DFT results

Au4SnGeSb2 (space group P2/m) by r2SCAN -> cell parameter a 6.733 Å, unit cell dimension b 4.033 Å, unit-cell edge length c 6.956 Å, D_calc 11.46 g/cm^3, mean NN distance 2.763 Å
TiV2CrC4 (space group R3m) by r2SCAN -> cell parameter a 2.945 Å, unit-cell edge length c 28.92 Å, D_calc 5.728 g/cm^3, mean NN distance 2.071 Å, shortest Ti–neighbor distance in the first coordination shell 2.125 Å, first-shell Ti bond distance (max.) 2.132 Å
Zr4Pt4SnGeSi2 (space group Pm), [001] axis strained uniaxially by -2.4% by HSE06 -> cell parameter a 7.572 Å, unit cell dimension b 4.399 Å, unit-cell edge length c 7.384 Å, D_calc 9.921 g/cm^3, mean NN distance 2.605 Å, shortest Ge–neighbor distance in the first coordination shell 2.658 Å
LaSc3O6 (space group Imm2) by r2SCAN -> cell parameter a 5.712 Å, unit cell dimension b 8.014 Å, unit-cell edge length c 5.499 Å, D_calc 4.878 g/cm^3, mean NN distance 2.095 Å
Al6N2P3As (space group P3m1) by r2SCAN -> cell parameter a 3.636 Å, unit-cell edge length c 17.99 Å, D_calc 2.883 g/cm^3, mean NN distance 2.133 Å, shortest P–neighbor distance in the first coordination shell 2.282 Å, first-shell P bond distance (max.) 2.365 Å
InGaAl10N10As2 (space group P1) by r2SCAN -> cell parameter a 6.180 Å, unit cell dimension b 6.588 Å, unit-cell edge length c 8.604 Å, D_calc 4.126 g/cm^3, mean NN distance 1.937 Å, shortest In–neighbor distance in the first coordination shell 2.184 Å
cubic MgTi2O4 by r2SCAN -> cell parameter a 8.462 Å, D_calc 4.035 g/cm^3, mean NN distance 1.979 Å, shortest Ti–neighbor distance in the first coordination shell 2.050 Å, first-shell Ti bond distance (max.) 2.050 Å [experiment: a = 8.474 Å (spinel, normal spinel), density 4.05 g/cm³ (spinel, pycnometry)]
OsIn2 (space group Fddd) by PBEsol -> cell parameter a 5.148 Å, unit cell dimension b 8.819 Å, unit-cell edge length c 9.476 Å, D_calc 12.96 g/cm^3, mean NN distance 2.780 Å